Formula; Symmetry; Method; Result
RbLi2SbS4; I-42m; r2SCAN+rVV10; normalized first moment of the occupied S 3p projected density of states about the VBM -1.36 eV
Bi2ZnS4; C2/m; r2SCAN meta-GGA; normalized first moment of the occupied S 3p projected density of states about the VBM -2.30 eV
tetragonal Ga₄Sb₂SeSn; I4̄2m, No. 121; r2SCAN+rVV10; "normalized first moment of the occupied Sn 5p projected density of states about the VBM -2.51 eV; electron occupation of the 5s subshell per antimony atom 1.4; normalized first moment of the occupied Sb 5s projected density of states about the VBM -9.61 eV; electron occupation of the 5p subshell per antimony atom 3.4; normalized first moment of the occupied Sb 5p projected density of states about the VBM -2.94 eV; electron occupation of the 4p subshell per selenium atom 4.3"
orthorhombic Sb₂Se₂Te; Pnma, No. 62; r2SCAN+rVV10; "normalized first moment of the occupied Te 5p projected density of states about the VBM -2.31 eV; electron occupation of the 4p subshell per selenium atom 4.5; normalized first moment of the occupied Se 4p projected density of states about the VBM -3.01 eV"
monoclinic cesium lanthanum copper chloride (CsLaCuCl₅); C2/c, No. 15; r2SCAN+rVV10; "normalized first moment of the occupied Cu 3d projected density of states about the VBM -0.34 eV; electron occupation of the 3p subshell per chlorine atom 5.5; normalized first moment of the occupied Cl 3p projected density of states about the VBM -3.69 eV"
monoclinic GeRa₂Se₂Te₂; P2₁/m, No. 11; r2SCAN+rVV10; "normalized first moment of the occupied Te 5p projected density of states about the VBM -1.48 eV; electron occupation of the 4p subshell per selenium atom 4.9; normalized first moment of the occupied Se 4p projected density of states about the VBM -2.02 eV"
triclinic rubidium thallium manganese bromide (RbTl₂MnBr₆); P1, No. 1; r2SCAN+U+rVV10; "normalized first moment of the occupied Mn 3d projected density of states about the VBM -4.00 eV; electron occupation of the 4p subshell per bromine atom 5.4; normalized first moment of the occupied Br 4p projected density of states about the VBM -1.80 eV"
monoclinic cesium lithium tin selenide (CsLiSnSe₂); C2/m, No. 12; r2SCAN+rVV10; normalized first moment of the occupied Se 4p projected density of states about the VBM -1.83 eV
orthorhombic barium gadolinium copper selenide (BaGdCuSe₃); Cmcm, No. 63; r2SCAN+rVV10; "normalized first moment of the occupied Cu 3d projected density of states about the VBM -1.80 eV; electron occupation of the 4p subshell per selenium atom 5.0; normalized first moment of the occupied Se 4p projected density of states about the VBM -2.62 eV"
US2I2; C2/m; r2SCAN+rVV10; normalized first moment of the occupied I 5p projected density of states about the VBM -2.18 eV
monoclinic Br₂Cl₄PuRb₂; C2/m, No. 12; r2SCAN+U; "normalized first moment of the occupied Br 4p projected density of states about the VBM -1.01 eV; electron occupation of the 3p subshell per chlorine atom 5.4; normalized first moment of the occupied Cl 3p projected density of states about the VBM -1.63 eV"
tetragonal barium praseodymium cobalt sulfide (BaPr₂CoS₅); I4/mcm, No. 140; r2SCAN meta-GGA; normalized first moment of the occupied S 3p projected density of states about the VBM -2.44 eV